Computed values

Q: What does RPBE give for diffusion of the Ru self-interstitial along the Σ5 (310)[001] symmetric tilt grain boundary in CsCl-type RuAl (remark: not checked against measurements)?
A: The energy of the defect at the boundary minus that of the same defect in bulk RuAl is -3.41 eV.

Task: estimate the r²SCAN result for diffusion of the Al vacancy along the coincidence interface of RuAl(110) with Ti-terminated TiN(111) (matched at 13:21 surface cells, rotated by 11.3°, TiN strained by 1.7% and -1.2%) (remark: this method missed its lab check; an idealized interface; not relaxed in its magnetic state).
Answer: energy of the defect at the boundary minus that of the same defect in bulk RuAl -0.91 eV

Task: estimate the RPBE result for diffusion of the Ru vacancy along the coincidence interface of RuAl(110) with Si-terminated 3C-SiC(111) (matched at 13:20 surface cells, rotated by 16.1°, SiC strained by 0.8% and -1.3%) (remark: the same calculation in r2SCAN missed its lab check; an idealized interface).
Answer: energy of the defect at the boundary minus that of the same defect in bulk RuAl -0.88 eV